Calculated properties

Formula, Symmetry, Case, Method, Remark, Result, experiment
AlAu2Hf, Fm-3m, -, r2SCAN meta-GGA, -, unit cell dimension a 6.572 Å, "a = 6.55 Å (Cu2AlMn type, from two-phase alloy of this nominal composition, X-ray powder diffraction)"
Ba2CaLi4P4Sr, C2/m, -, SevenNet-0 (machine-learned potential), -, VRH shear modulus G 19.56 GPa; modulus of elasticity (Hill average) 51.31 GPa; maximum zone-centre vibrational frequency of the computational cell 372.3 cm^-1; formation energy referenced to the P-3m1 phases of Li2BaCaP2 and Li2BaSrP2 6.232 meV atom⁻¹; Poisson's ratio (Hill) 0.312; polycrystalline longitudinal elastic wave velocity vl 4.649 km s⁻¹, -
Y3PtAu2In3, P-62m, "(10-10) surface, 13.3 Å film", DFT-LDA, doubtful: it includes the strain energy of another functional's geometry, surface formation energy 1.60 J/m^2, -
Co3TaTi2, P4/mmm, "Nb replacing Ti, 1/8 substitution", MS-PBEl, doubtful: it includes the strain energy of another functional's geometry, ΔE_sub 1.14 eV, -